| formula | system | functional | remark | result |
|---|---|---|---|---|
| tBuCOOH adsorbed on amorphous SiO2 with 4.1 Si-CH3 per nm² | molecular adsorption, coverage 0.69 nm⁻² | r²SCAN+rVV10 | one small patch, and a learned potential made the glass; at best metastable, as a reacted form is lower in r2SCAN+rVV10 | shortest O-H···O hydrogen bond length, from the adsorbate's H to the acceptor 1.82 angstrom; maximum change in C–O bond length upon adsorption -0.018 angstrom; maximum change in O–H bond length upon adsorption 0.014 angstrom |
| imidazole adsorbed on Si(100)-(2×1), with one OH and one H on each dimer, and every OH on the same side of the row | molecular adsorption, coverage 0.85 nm⁻² | r²SCAN+rVV10 | - | min. d(H···N), H-bond with surface O-H as the donor 1.68 angstrom; maximum change in C–N bond length upon adsorption -0.011 angstrom |